First-principles data

| compound | system | functional | remark | energy relative to the wurtzite phase [meV per formula unit] |
|---|---|---|---|---|
| zincblende GaN with 8.33% Lu cation substitution | stress-free, one quasi-random Ga44Lu4N48 cell | LDA | not checked against measurements | 19.3 |
| layered hexagonal (held flat) Al0.75Sc0.25N with Gd on 12.5% of the cation sites | stress-free, one quasi-random Al30Sc12Gd6N48 cell | r2SCAN | not checked against measurements | 144.5 |
| rock salt GaN with Gd on 8.33% of the cation sites | stress-free, one quasi-random Ga44Gd4N48 cell | PBEsol | the same calculation in r2SCAN+rVV10 missed its lab check | 723.7 |
| layered hexagonal AlN co-doped with 4.17 cat% Zn and 4.17 cat% Hf, held flat | stress-free, one quasi-random Al44Zn2Hf2N48 cell | r2SCAN+rVV10 | not checked against measurements | 203.6 |
| Cr-doped rocksalt AlN with 8.33% of the cation sites substituted | stress-free, one quasi-random Al44Cr4N48 cell | r2SCAN | the same calculation in r2SCAN+rVV10 missed its lab check; an electronic state is unsure | 188.1 |
| planar-constrained hexagonal h-AlN with 4.17% of the cations replaced by Dy | stress-free, one quasi-random Al46Dy2N48 cell | r2SCAN+rVV10 | not checked against measurements | 226.1 |
| zinc and niobium co-doped zinc blende GaN, 8.33 at.% Zn and 4.17 at.% Nb on the cation sublattice | stress-free, one quasi-random Ga42Zn4Nb2N48 cell | LDA | not checked against measurements | 45.2 |
| cubic (zinc blende) AlN with compensating V_cation and V_N at 4.17% and 4.17% of their respective sublattices | stress-free, Al46N46 cell | HSE06 on r2SCAN+rVV10 geometries | not checked against measurements | 90.8 |
| layered hexagonal (held flat) GaN with Sc on 16.7% of the cation sites, with the dopants filling adjacent basal planes in turn | stress-free, Ga40Sc8N48 cell | LDA | not checked against measurements | 350.7 |
| planar-constrained hexagonal h-ZnO with 66.7% of the cations replaced by Mg | stress-free, one quasi-random Mg32Zn16O48 cell | PBEsol | not checked against measurements | -20.2 |
| planar-constrained hexagonal h-Al0.67Sc0.33N with 8.33% of the cations replaced by Y | stress-free, one quasi-random Al28Sc16Y4N48 cell | PBEsol | not checked against measurements | 56.0 |
| magnesium and titanium co-doped AlN, rocksalt phase, at 25% and 25% of the cation sites, respectively | stress-free, one quasi-random Al24Mg12Ti12N48 cell | r2SCAN | the same calculation in r2SCAN+rVV10 missed its lab check | 53.5 |
| GaN in the sodium chloride structure with Ca occupying 12.5% of the cation positions and 4.17% of the N positions left vacant to balance the charge | stress-free, one quasi-random Ga42Ca6N46 cell | PBEsol | the same calculation in r2SCAN+rVV10 missed its lab check | 511.7 |
| magnesium and silicon co-doped AlN, rocksalt phase, at 12.5% and 12.5% of the cation sites, respectively | stress-free, one quasi-random Al36Mg6Si6N48 cell | r2SCAN+rVV10 | this method missed its lab check | 303.4 |
| zinc and silicon co-doped GaN, rocksalt phase, at 4.17% and 4.17% of the cation sites, respectively | stress-free, one quasi-random Ga44Zn2Si2N48 cell | r2SCAN | the same calculation in r2SCAN+rVV10 missed its lab check | 936.3 |
| layered hexagonal (held flat) Al0.67Sc0.33N with Ca on 6.25% of the cation sites and compensating vacancies on 2.08% of the N sites | stress-free, one quasi-random Al29Sc16Ca3N47 cell | r2SCAN | not checked against measurements | 72.6 |